Calculated properties

Calculations on the gas-phase abstraction Cu(iPr-amd) + Cl → Cu(CH3CH(CH3)NC(CH3)NC(CH3)CH3) + HCl (iPr-amd: N,N'-diisopropylacetamidinate) with ωB97X-D3(BJ) yield a Hirshfeld charge on the Cu in the first product of 0.34 e, a Cl-H distance (new bond in the second product) of 1.28 Å, a Cl-H Mayer bond order (new bond in the second product) of 0.99 and a Hirshfeld charge on the Cl in the second product of -0.13 e.